We ran HISS on the complex formed by H in an interstitial position and Sr replacing Hf in monoclinic hafnium oxide (M$_{tot}$ = 1 μ_B at q = +2, M$_{tot}$ = 0 μ_B at q = +1, metastable state at q = +1) and found that its mass-weighted displacement ΔQ between charge states +2 and +1 is 3.62 amu^½ Å and its maximum atomic displacement between charge states +2 and +1 is 0.16 angstrom.
When Zn in an interstitial position in c-silicon (spin magnetic moments of 0 and 1 μB in charge states +2 and +1, respectively) is calculated with DD-r2SCAN, the mass-weighted displacement ΔQ between charge states +2 and +1 is 0.29 amu^½ Å and the maximum atomic displacement between charge states +2 and +1 is 0.01 angstrom.
We ran hybrid DFT (HSE06) on P replacing Si in β-silicon nitride (M$_{tot}$ = 1 μ_B at q = 0, M$_{tot}$ = 0 μ_B at q = -1, metastable state at q = 0) (remark: one charge is never the lowest (negative U); it has rearranged away from the named sites) and found that its mass-weighted displacement ΔQ between charge states 0 and -1 is 8.27 amu^½ Å and its maximum atomic displacement between charge states 0 and -1 is 1.37 angstrom.
We ran HISS on Ga on N's site in wurtzite GaN [P63mc] (net spin 0 μB at charge +4 and 1 μB at charge +3) (remark: one charge is never the lowest (negative U); an unsure charge correction) and found that its mass-weighted displacement ΔQ between charge states +4 and +3 is 2.49 amu^½ Å and its maximum atomic displacement between charge states +4 and +3 is 0.17 angstrom.